Relaxed structures from a DFT study of these cases:
- the reaction Pd* + NMe3(g) → Pd(NMe3)* at a top Pd atom (originally bonded to 4 Cl) on α-PdCl2(110)
- the reaction Pd(NMe3)* + 2 Cl* → Pd vacancy + PdCl2(NMe3)(g) at a top Pd atom (originally bonded to 4 Cl) on α-PdCl2(110)
- the reaction Pd* + 2 Cl* → Pd vacancy + PdCl2(g) at a top Pd atom (originally bonded to 4 Cl) on α-PdCl2(110)
- the reaction Pd* + 2 Cl* + NMe3(g) → Pd vacancy + PdCl2(NMe3)(g) at a top Pd atom (originally bonded to 4 Cl) on α-PdCl2(110)
- the vacancy left by removing a top Pd atom (originally bonded to 4 Cl) and 2 Cl on α-PdCl2(110)
- the etch reaction PdCl2(s) + NMe3(g) → PdCl2(NMe3)(g) of bulk PdCl2 (Pnnm)
- a top Pd atom (originally bonded to 4 Cl) carrying 1 NMe3 on α-PdCl2(110)

They can include metastable forms and reference structures, such as a clean host or a free molecule. Learned potentials proposed many of the starting structures, and made any amorphous part.

A slab (C3Cl48H9NPd24), relaxed in r2SCAN+rVV10 with the first 20 atoms held:
85
Lattice="13.2985 0 0 6.4494 11.6299 0 0 0 30" pbc="T T F"
Cl 9.604 1.729 6
Cl 7.892 4.637 6
Cl 6.179 7.544 6
Cl 17.766 10.452 6
Cl 6.134 1.641 6.928
Cl 4.422 4.548 6.93
Cl 16.008 7.456 6.928
Cl 14.296 10.364 6.93
Pd 11.44 0.853 7.105
Pd 3.921 2.296 7.088
Pd 9.727 3.76 7.105
Pd 15.507 5.203 7.088
Pd 8.015 6.668 7.105
Pd 13.795 8.111 7.088
Pd 6.303 9.575 7.104
Pd 12.083 11.018 7.088
Cl 3.413 0.039 7.16
Cl 1.701 2.946 7.162
Cl 13.287 5.854 7.16
Cl 11.575 8.761 7.162
Cl 0.019 0 8.151
Cl 11.591 2.897 8.167
Cl 9.879 5.809 8.163
Cl 8.16 8.711 8.176
Cl 8.544 1.104 9.547
Cl 6.85 4.025 9.528
Cl 16.763 9.856 9.488
Cl 5.116 6.913 9.574
Cl 14.982 6.859 10.314
Cl 13.27 9.757 10.433
Cl 5.112 1.033 10.462
Cl 3.403 3.949 10.505
Pd 14.482 4.608 10.544
Pd 12.764 7.499 10.523
Pd 10.424 0.256 10.599
Pd 2.898 1.694 10.604
Pd 8.693 3.15 10.621
Cl 12.256 5.24 10.604
Pd 6.98 6.052 10.64
Pd 5.285 8.972 10.616
Pd 11.055 10.407 10.582
Cl 13.99 2.36 10.743
Cl 10.547 8.152 10.721
Cl 8.842 11.067 10.735
Cl 18.757 11.041 11.646
Cl 10.536 2.285 11.718
Cl 8.849 5.188 11.711
Cl 7.099 8.077 11.753
Cl 15.711 9.255 12.884
Cl 7.436 0.45 13.016
Cl 5.75 3.377 12.973
Cl 3.968 6.255 13.047
Cl 13.844 6.37 13.576
Cl 12.132 9.038 13.877
Pd 15.783 11.25 14.036
Cl 4.06 0.295 14.089
Cl 13.031 1.901 14.096
Pd 7.576 2.494 14.081
Pd 5.84 5.394 14.097
Pd 17.468 8.327 14.055
Pd 1.875 1.024 14.207
Pd 11.719 6.784 14.222
Pd 9.944 9.682 14.157
Cl 7.733 10.406 14.245
Cl 9.479 7.44 14.545
Cl 2.553 3.19 14.588
Cl 11.469 4.629 15.075
Cl 17.635 10.38 15.119
Cl 9.363 1.595 15.249
Pd 13.687 3.848 15.207
Cl 7.674 4.514 15.208
Cl 5.874 7.372 15.305
H 15.43 6.572 15.562
H 3.12 5.194 16.089
C 15.638 5.891 16.383
H 13.173 6.833 16.404
N 14.4 5.155 16.728
C 13.398 6.128 17.203
H 15.97 6.454 17.263
H 2.147 3.483 17.476
H 12.487 5.61 17.494
C 14.69 4.19 17.812
H 13.778 3.657 18.078
H 13.811 6.669 18.061
H 15.063 4.732 18.689

A slab (C3Cl48H9NPd24), relaxed in r2SCAN+rVV10 with the first 20 atoms held:
85
Lattice="13.2985 0 0 6.4494 11.6299 0 0 0 30" pbc="T T F"
Cl 9.604 1.729 6
Cl 7.892 4.637 6
Cl 6.179 7.544 6
Cl 17.766 10.452 6
Cl 6.134 1.641 6.928
Cl 4.422 4.548 6.93
Cl 16.008 7.456 6.928
Cl 14.296 10.364 6.93
Pd 11.44 0.853 7.105
Pd 3.921 2.296 7.088
Pd 9.727 3.76 7.105
Pd 15.507 5.203 7.088
Pd 8.015 6.668 7.105
Pd 13.795 8.111 7.088
Pd 6.303 9.575 7.104
Pd 12.083 11.018 7.088
Cl 3.413 0.039 7.16
Cl 1.701 2.946 7.162
Cl 13.287 5.854 7.16
Cl 11.575 8.761 7.162
Cl 11.601 2.904 8.153
Cl 9.878 5.809 8.165
Cl 8.172 8.718 8.159
Cl 6.455 11.623 8.166
Cl 8.576 1.126 9.501
Cl 6.837 4.012 9.543
Cl 5.147 6.91 9.507
Cl 16.701 9.826 9.533
Cl 5.107 1.05 10.436
Cl 14.974 6.873 10.383
Cl 13.263 9.775 10.422
Cl 3.393 3.967 10.497
Pd 12.756 7.518 10.535
Pd 10.415 0.245 10.601
Pd 2.893 1.71 10.596
Pd 8.71 3.156 10.604
Pd 14.472 4.618 10.55
Cl 12.248 5.262 10.64
Pd 6.992 6.057 10.612
Pd 5.271 8.957 10.594
Pd 11.047 10.427 10.575
Cl 13.984 2.369 10.741
Cl 10.543 8.17 10.73
Cl 8.835 11.086 10.711
Cl 10.578 2.304 11.662
Cl 8.843 5.189 11.717
Cl 7.141 8.106 11.675
Cl 18.694 10.977 11.695
Cl 7.493 0.531 12.917
Cl 5.713 3.414 12.997
Cl 4.043 6.336 12.956
Cl 15.584 9.204 13.013
Cl 13.792 6.09 13.714
Cl 12.254 9.217 13.861
Cl 4.108 0.574 14.041
Cl 12.921 1.617 14.029
Pd 7.59 2.554 14.029
Pd 15.752 11.266 14.04
Pd 1.851 1.225 14.122
Pd 5.875 5.459 14.052
Pd 17.451 8.354 14.069
Pd 10.056 9.939 14.109
Cl 7.847 10.58 14.178
Pd 11.731 6.993 14.273
Cl 2.327 3.474 14.531
Cl 9.551 7.715 14.524
Cl 9.436 1.681 15.122
Pd 13.549 4.323 15.214
Cl 7.665 4.55 15.21
Cl 11.271 4.917 15.169
Cl 5.995 7.485 15.173
Cl 17.5 10.344 15.251
H 12.146 1.678 16.485
H 1.252 1.56 16.633
H 11.289 3.13 17.042
N 13.395 3.268 17.053
C 12.149 2.488 17.209
C 14.539 2.384 17.346
H 2.171 2.94 17.267
H 12.532 5.03 17.824
H 14.31 4.973 17.896
C 13.395 4.395 18.013
H 12.111 2.086 18.227
H 1.128 1.987 18.361
H 13.342 4.002 19.035

A slab (C3Cl48H9NPd24), relaxed in r2SCAN+rVV10 with the first 20 atoms held:
85
Lattice="13.2985 0 0 6.4494 11.6299 0 0 0 30" pbc="T T F"
Cl 9.604 1.729 6
Cl 7.892 4.637 6
Cl 6.179 7.544 6
Cl 17.766 10.452 6
Cl 6.134 1.641 6.928
Cl 4.422 4.548 6.93
Cl 16.008 7.456 6.928
Cl 14.296 10.364 6.93
Pd 11.44 0.853 7.105
Pd 3.921 2.296 7.088
Pd 9.727 3.76 7.105
Pd 15.507 5.203 7.088
Pd 8.015 6.668 7.105
Pd 13.795 8.111 7.088
Pd 6.303 9.575 7.104
Pd 12.083 11.018 7.088
Cl 3.413 0.039 7.16
Cl 1.701 2.946 7.162
Cl 13.287 5.854 7.16
Cl 11.575 8.761 7.162
Cl 11.601 2.899 8.166
Cl 9.875 5.802 8.176
Cl 8.179 8.72 8.15
Cl 19.741 11.623 8.184
Cl 8.553 1.117 9.484
Cl 6.782 4.025 9.545
Cl 5.158 6.936 9.467
Cl 16.661 9.804 9.562
Cl 5.102 1.007 10.214
Cl 14.955 6.776 10.322
Cl 13.255 9.709 10.381
Pd 11.049 10.385 10.497
Pd 10.362 0.229 10.626
Pd 8.66 3.155 10.59
Pd 6.97 6.067 10.612
Pd 12.756 7.453 10.578
Pd 5.25 8.956 10.601
Cl 8.836 11.071 10.617
Pd 2.955 1.695 10.693
Cl 3.448 3.959 10.695
Cl 12.289 5.19 10.842
Cl 10.548 8.133 10.768
Pd 14.534 4.582 10.89
Cl 14.167 2.338 11.512
Cl 10.505 2.299 11.656
Cl 8.786 5.173 11.742
Cl 7.143 8.128 11.663
Cl 18.622 10.945 11.76
Cl 4.011 6.61 12.899
Cl 7.395 0.789 12.965
Cl 5.593 3.615 13.1
Cl 15.416 9.435 13.085
Pd 1.273 1.183 13.607
Cl 3.631 0.833 13.664
Cl 13.641 6.646 13.793
Cl 11.882 9.587 13.774
Cl 12.425 1.64 14.096
Pd 7.427 2.756 14.185
Pd 5.706 5.666 14.161
Pd 17.241 8.533 14.185
Pd 15.553 11.452 14.193
Pd 11.499 7.344 14.27
Pd 9.739 10.271 14.327
Cl 9.35 8.04 14.84
Cl 11.162 5.149 14.87
Cl 7.703 11.05 15.092
Cl 9.224 1.845 15.322
Cl 5.808 7.695 15.262
Cl 7.417 4.723 15.412
Pd 13.444 5.129 15.538
Cl 17.151 10.424 15.514
Cl 15.683 5.353 15.915
H 13.941 2.144 16.329
H 11.647 2.761 16.483
H 1.905 3.137 17.099
C 14.186 2.766 17.186
N 13.244 3.908 17.229
C 11.874 3.368 17.355
H 11.16 4.184 17.432
H 14.071 2.179 18.104
H 11.821 2.747 18.256
H 14.558 5.126 18.331
C 13.539 4.758 18.403
H 12.845 5.597 18.42
H 13.414 4.164 19.316

A molecule (C3Cl2H9NPd), relaxed in r2SCAN+rVV10:
16
C3Cl2H9NPd
Pd -0.569 -1.302 1.48
Cl 1.43 -1.786 2.417
Cl -2.778 -1.188 0.951
N 0.008 -0.02 0.025
C -0.674 1.279 0.255
C -0.402 -0.588 -1.283
C 1.475 0.207 0.01
H -1.748 1.128 0.228
H -0.36 1.976 -0.53
H -0.377 1.666 1.227
H 0.09 -1.548 -1.42
H -1.479 -0.719 -1.294
H -0.087 0.103 -2.073
H 1.695 0.908 -0.802
H 1.986 -0.736 -0.154
H 1.788 0.62 0.963

A molecule (C3Cl2H9NPd), relaxed in r2SCAN+rVV10:
16
C3Cl2H9NPd
Pd 1.207 -1.397 0.664
Cl 2.687 -2.732 1.647
Cl 0.388 -2.807 -0.858
N -0.049 0.125 0.005
C 0.326 1.222 0.911
C 0.224 0.495 -1.396
C -1.472 -0.222 0.174
H 1.385 1.45 0.785
H 0.131 0.924 1.941
H -0.256 2.124 0.69
H 1.279 0.738 -1.503
H -0.384 1.362 -1.677
H -0.013 -0.354 -2.032
H -1.702 -1.067 -0.47
H -2.098 0.638 -0.09
H -1.653 -0.502 1.21

A molecule (C3Cl2H9NPd, net moment 2 μB), relaxed in r2SCAN+rVV10:
16
C3Cl2H9NPd
Pd 1.678 -0.063 1.372
Cl 3.361 -0.181 -0.136
Cl 0.681 -1.131 3.101
N -0.05 0.091 -0.015
C -0.234 -1.259 -0.565
C 0.258 1.051 -1.085
C -1.244 0.517 0.729
H 0.675 -1.56 -1.083
H -1.077 -1.266 -1.267
H -0.433 -1.952 0.251
H -0.585 1.113 -1.783
H 0.435 2.034 -0.65
H 1.153 0.728 -1.611
H -1.444 -0.194 1.526
H -1.069 1.5 1.164
H -2.105 0.573 0.052
